DFT results

Crystal & Symmetry & Case & Functional & Remark & Result \\
\hline
HfMg2N4Zr & #10 & biaxial ε_∥ = +2%, (001) plane & r2SCANh & - & theoretical energy band gap 2.05 eV \\
C12H36Cl12O6S6Tc3 & #2 & at p = 3 GPa & BEEF-vdW & doubtful & hole conductivity effective mass (directional harmonic mean) 5.835 m_0 \\